First-principles data

Task: estimate the DFT-PBEsol result for the (112̄0) facet of GeSi₃ (No. 160) (15.5 Å film, hydrogen-capped).
Answer: ionization energy 4.50 eV

Task: estimate the PET-OMat-S (machine-learned potential) result for Ag₄LiZn₃ (No. 229).
Answer: bulk modulus 77 GPa

Q: What does DFT-PBE give for the (112̄0) facet of Ni₂Ge (No. 194) (4.0 Å film)?
A: The density of states within about 0.2 eV of the Fermi level is 1.050 states/eV per atom.

Task: estimate the DFT-PBE result for the (010) facet of Ta₂AsP (No. 44) (5.1 Å film).
Answer: work function 4.52 eV

Task: estimate the DFT-PBE result for a neutral N vacancy defect in Ge₂N₂O (No. 36) (30-atom cell).
Answer: net spin moment of the cell 0.999 μB and largest spin moment on one atom 0.172 μB

Q: What does DFT (LDA) give for Si substituting for P (next to 3 Ga and 1 In) in In2Ga2P3As (R3m) (1 in 12)?
A: The theoretical gap between filled and empty levels is 0.000 eV.

Q: What does DFT-PBEsol give for HfZr₅N₈ (No. 166)?
A: The volume is 13.3 Å³ per atom.

Q: What does HSE06@PBE give for the (010) facet of MgBe₃O₄ (No. 8) (4.3 Å film)?
A: The ionization energy is 7.14 eV.

Q: What does DFT-PBEsol give for MgZn2Se3 (Imm2)?
A: The formation energy is -0.84 eV per atom.

Task: estimate the optB88-vdW result for a (100) surface slab of HfSi (about 14 Å thick).
Answer: density of states within about 0.2 eV of the Fermi level 0.607 states/eV per atom

Q: What does DFT-r2SCAN give for Ag3In4 (Amm2)?
A: The formation energy is 0.00 eV per atom.

Q: What does DFT-PBEsol give for a neutral single vacancy in α-Sn (32-atom cell)?
A: The mean outward shift of the defect site's first shell of neighbours is -0.648 Å and the largest shift of a host atom is 0.648 Å.